formula  system  theory  remark  result
MoF4 adsorbed on Mo/Si-terminated tetragonal MoSi2(110)  -  rev-vdW-DF2  this method missed its lab check on binding energies  Gibbs adsorption energy within the harmonic approximation at 200 °C and 10 Pa -2.54 eV; Gibbs adsorption energy within the harmonic approximation at 300 °C and 10 Pa -2.24 eV; Gibbs adsorption energy within the harmonic approximation at 400 °C and 10 Pa -1.94 eV
Al<sub>2</sub>O<sub>3</sub> (amorphous, 7.2 surface F per nm²)  surface Al atom (bonded to 4 O and F, and to F of the adsorbate; 1.7 Å below the adsorbate-free surface's top heavy atom) beside intact adsorbed XeF2, surface coverage 0.90 nm⁻²  HSE06 ΔSCF on r²SCAN+rVV10 geometries  its lab check passed, but had no case like this; one small patch, and a learned potential made the glass; the surface is metastable, as it has a lower form; its calibration, in a metal, may not carry over; at best metastable, as a reacted form is lower  Al 2p3/2 BE (vs. E<sub>vac</sub> of the adsorbate-free surface, one-point calibration to experiment) 81.92 eV
a-InGaZnO<sub>4</sub> (cooling rate 3 K/ps)  O atom (bonded to 1 In, 1 Ga and 2 Zn at 1.88 to 2.29 Å), pristine, quenched model 3  LAK on r²SCAN geometries  such values missed their lab check; a learned potential made the glass  ¹⁷O quadrupole coupling C_Q (eQV_zz/h) 3.57 MHz
zircon-type HfSiO<sub>4</sub>  Ru<sub>Hf</sub> defect  hybrid DFT (HSE06)  less sure for a partly filled d or f shell; the host's gap may be too narrow  (+2/+1) CTL above the VBM 0.39 eV; (+2/+1) CTL below the CBM 6.82 eV; (+1/0) CTL above the VBM 1.39 eV; (+1/0) CTL below the CBM 5.83 eV; (0/−1) CTL above the VBM 2.88 eV; (0/−1) CTL below the CBM 4.33 eV
the reaction Mo(C6H6)* + O* → Mo(cyclo[CCHCHCHCHCH])* + OH* on Mo(321)  -  harmonic transition-state theory on rev-vdW-DF2  this method missed its lab check on barriers; the barrier may be far too high, as the path may not begin at the reactant's lowest pose  log10 of the forward rate constant in s⁻¹ at 200 °C, per site at unit coverages -2.7; log10 of the forward rate constant in s⁻¹ at 300 °C, per site at unit coverages 0.1; log10 of the forward rate constant in s⁻¹ at 400 °C, per site at unit coverages 2.0; log10 of the backward rate constant in site⁻¹ s⁻¹ at 300 °C and unit coverages 3.4
amorphous In-Ga-Zn oxide (In:Ga:Zn = 2:1:2)  O atom (bonded to 2 In and 1 Ga at 1.81 to 2.10 Å), defect-free, quenched sample 4  HSE06 on r²SCAN geometries  such values missed their lab check; a learned potential made the glass  ¹⁷O quadrupole coupling C_Q (eQV_zz/h) 5.53 MHz
w-Al<sub>0.67</sub>Sc<sub>0.33</sub>N:Gd with Gd at 16.7% of cation sites  zero stress, single Al<sub>24</sub>Sc<sub>16</sub>Gd<sub>8</sub>N<sub>48</sub> SQS, monodomain state  DFT (PBEsol)  not checked against measurements  piezoelectric coefficient e<sub>33</sub> 2.90 C/m²; piezoelectric coefficient e<sub>31</sub> -0.80 C/m²; piezoelectric coefficient e<sub>15</sub> -0.26 C/m²; e<sub>31</sub>,f -3.10 C/m²
the gas-phase reaction Hf(CH3O)(MeCp)2(CH3) + C6H5OH → Hf(OC6H5)(MeCp)2(CH3) + CH3OH  second reactant: a molecular model of a phenolic hydroxyl; surface modeled: an oxidised carbon mask, or a resist  transition-state theory with Eckart tunneling on ωB97M-V//ωB97X-D3(BJ)  not checked against measurements; overstated, as the saddle lies below the reactants  common logarithm of the high-pressure limiting rate coefficient in cm³ molecule⁻¹ s⁻¹ at 100 °C -16.1; common logarithm of the high-pressure limiting rate coefficient in cm³ molecule⁻¹ s⁻¹ at 200 °C -16.3; common logarithm of the high-pressure limiting rate coefficient in cm³ molecule⁻¹ s⁻¹ at 300 °C -16.4; common logarithm of the high-pressure limiting rate coefficient in cm³ molecule⁻¹ s⁻¹ at 400 °C -16.5